DFT results

LuCo3B2(11-20) [P6/mmm], outermost layer half a layer of Co, subsurface LuCoB2 / r2SCAN / outer atoms move out from slab middle (Co): -0.10 Å
mercury(II) hydroxide fluoride (Hg(OH)F) [P212121], (001) surface plane, outermost layer OHF, subsurface Hg / r2SCAN / outer atoms move out from slab middle (O): -0.13 Å / outer atoms move out from slab middle (F): 0.07 Å / outer atoms move out from slab middle (H): -0.02 Å
Ag2Sn3Se4 [C2/m], (110) surface, ending in half a plane of Sn over Se / r2SCAN+rVV10 / outer atoms move out from slab middle (Sn): -0.20 Å
Sr3AlAs3(001) [Cmce], outermost layer Sr, subsurface 2 Sr / r2SCAN+rVV10 / outer atoms move out from slab middle (Sr): 0.00 Å
SrPd2P2(101) [I4/mmm], outermost layer half a layer of Sr, subsurface Pd / r2SCAN / outer atoms move out from slab middle (Sr): -0.11 Å
CuAl2-type Ta2Ni(211) [I4/mcm], outermost layer Ni, subsurface Ta / r2SCAN / outer atoms move out from slab middle (Ni): -0.07 Å
ordered MgSe0.5S0.5(10-11) [R-3m], outermost layer half a layer of S, subsurface Mg / r2SCAN / outer atoms move out from slab middle (S): -0.04 Å
YbAu2Si2(001) [I4/mmm], outermost layer half a layer of Au, subsurface Si / r2SCAN / outer atoms move out from slab middle (Au): -0.52 Å
Ag2Te4O11(001) [P-1], outermost layer Ag, subsurface half a layer of Te and O / r2SCAN / outer atoms move out from slab middle (Ag): -0.42 Å
SrSn(PO4)2(20-1) [C2/c], outermost layer half a layer of Sr, subsurface O / r2SCAN / outer atoms move out from slab middle (Sr): -0.75 Å
EuGe2-type calcium disilicide(0001) [P-3m1], outermost layer half a layer of Ca, subsurface Si / r2SCAN / outer atoms move out from slab middle (Ca): -0.25 Å
β-copper(I) thiocyanate(10-10) [P63mc], outermost layer CuSCN, subsurface CuSCN / r2SCAN / outer atoms move out from slab middle (Cu): -0.69 Å / outer atoms move out from slab middle (C): -0.12 Å / outer atoms move out from slab middle (N): -0.25 Å / outer atoms move out from slab middle (S): 0.09 Å